Calculated properties

Formula  Symmetry  Theory  Imaginary part of the dielectric constant due to interband transitions at 0.5 eV  Imaginary part of the dielectric constant due to interband transitions at 0.75 eV  Imaginary part of the dielectric constant due to interband transitions at 1 eV  Imaginary part of the dielectric constant due to interband transitions at 1.25 eV  Imaginary part of the dielectric constant due to interband transitions at 1.5 eV  Imaginary part of the dielectric constant due to interband transitions at 2 eV
RuZn2Al  Immm  r2SCAN  1.4  2.6  5.5  12  17  17
LaMgGa3  Cmcm  r2SCAN  32  20  24  21  23  18
MgNiRh4Ga2  P4/mmm  r2SCAN  27  30  38  38  31  23
Ti2MnSi2  Immm  r2SCAN  62  54  44  32  24  17